Computed values

Mg3SnSi2N6 (P31m); DFT (PBE) (remark: doubtful); hole effective mass (harmonic mean over directions) 1.533 m_e
2H-SnS2 (P-3m1), sheet, 2 layers; LDA (VWN); hole effective mass (harmonic mean over directions) 0.430 m_e
Tl3AsSeS2 (Cm); DFT (r2SCAN); hole effective mass (harmonic mean over directions) 0.684 m_e
CdZn2Mg3S3Se3 (P31m, No. 157); PBE+D3(BJ); hole effective mass (harmonic mean over directions) 0.362 m_e; energy relative to the composition-weighted average of MgZnSSe and MgCdSSe in their P3m1 forms -5.086 meV/atom
ordered Al0.5In0.25Ga0.25Sb (P-42m, No. 111); mBJ; hole effective mass (harmonic mean over directions) 0.166 m_e
BiY2Sb3O8Br2 (I4mm, No. 107); DFT (PBEsol); hole effective mass (harmonic mean over directions) 0.820 m_e; highest Γ-point phonon frequency of the simulation cell 555.3 cm⁻¹; energy relative to the composition-weighted average of YBi2O4Br and YSb2O4Br in their P4/mmm forms -7.337 meV/atom
MoCaSrBaO6 (F-43m, No. 216); DFT (r2SCAN) (remark: doubtful); hole effective mass (harmonic mean over directions) 1.692 m_e
AlVLi2O4 (Pmmn, No. 59); r2SCAN+D3(BJ)-ATM (remark: doubtful); hole effective mass (harmonic mean over directions) 2.642 m_e
Bi3Cu4SbS8 (Pm, No. 6); DFT-LDA; hole effective mass (harmonic mean over directions) 1.052 m_e
Ga5InTe6 (Cm, No. 8); optB88-vdW; hole effective mass (harmonic mean over directions) 0.371 m_e
As2Se3 (C2/m, No. 12), free-standing 2D crystal, number of layers: 2; PBE+D3(BJ); hole effective mass (harmonic mean over directions) 0.272 m_e
SnSSe (P2/m, No. 10), free-standing 2D crystal, number of layers: 5; PBE+D3(BJ); hole effective mass (harmonic mean over directions) 0.634 m_e
brucite (MgH2O2), free-standing 2D crystal, 1 ML; r2SCAN+D3(BJ); hole effective mass (harmonic mean over directions) 1.132 m_e
ordered GaSe0.5S0.5 (P3m1, No. 156), free-standing 2D crystal, number of layers: 3; r2SCAN+D3(BJ); hole effective mass (harmonic mean over directions) 4.513 m_e
ordered Cd0.25Hg0.25Zn0.5S (P3m1, No. 156); DFT (PBE); hole effective mass (harmonic mean over directions) 0.291 m_e; G_Hill 21.93 GPa; aggregate Young's modulus Y (VRH) 58.49 GPa; C11 85.17 GPa; C12 43.65 GPa
α-PtO2 (P-3m1, No. 164), free-standing 2D crystal, number of layers: 4; LDA (VWN); hole effective mass (harmonic mean over directions) 1.957 m_e
Cd3ZnMg2SSe5 (P3m1, No. 156); PBE+D3(BJ); hole effective mass (harmonic mean over directions) 0.317 m_e
beta-InSe, free-standing 2D crystal, 1 ML; r2SCAN+D3(BJ); hole effective mass (harmonic mean over directions) 3.763 m_e
Sn2S3Se (Cm), sheet, 2 layers; PBE+D3(BJ) (remark: doubtful); hole effective mass (harmonic mean over directions) 0.456 m_e
4H-CdI2, free-standing 2D crystal, number of layers: 3; PBEsol+D3(BJ); hole effective mass (harmonic mean over directions) 0.612 m_e
Ga3Sc2AlP6 (P31m); DFT (PBEsol) (remark: doubtful); hole effective mass (harmonic mean over directions) 0.369 m_e
WMo3Te4SSe3 (Pm); DFT-LDA; hole effective mass (harmonic mean over directions) 1.477 m_e
ordered SnS1.75Se0.25 (Cm, No. 8); PBE+D3(BJ) (remark: doubtful); hole effective mass (harmonic mean over directions) 0.589 m_e
2H-WTe2 (P63/mmc), sheet, 2 layers; LDA (VWN); hole effective mass (harmonic mean over directions) 0.423 m_e
TlF-I (P4/nmm), sheet, 4 layers; rev-vdW-DF2 (remark: doubtful); hole effective mass (harmonic mean over directions) 1.150 m_e
ordered Al0.4In0.4Ga0.2P (Pm, No. 6); DFT (PBE); hole effective mass (harmonic mean over directions) 0.242 m_e; energy relative to the composition-weighted average of In4GaP5 and Al4GaP5 in their R3m forms 7.541 meV/atom
In2Ga2SSe3 (Cm); PBE+D3(BJ); hole effective mass (harmonic mean over directions) 0.195 m_e
BN (P-6m2, No. 187), free-standing 2D crystal, 1 ML; DFT (PBEsol); hole effective mass (harmonic mean over directions) 0.633 m_e
Ga3Al2InN6 (Cm, No. 8); PBE+D3(BJ); hole effective mass (harmonic mean over directions) 0.599 m_e
PbSnGe2Se4 (Pm, No. 6); optB88-vdW; hole effective mass (harmonic mean over directions) 0.368 m_e
Ca6N2AsP (Pmn2_1, No. 31); DFT (PBEsol); hole effective mass (harmonic mean over directions) 0.338 m_e; energy relative to the composition-weighted average of Ca3NAs and Ca3NP in their Pnma forms 2.144 meV/atom
BiSbSeTe2 (P2_1/m, No. 11), free-standing 2D crystal, number of layers: 2; PBE+D3; hole effective mass (harmonic mean over directions) 0.413 m_e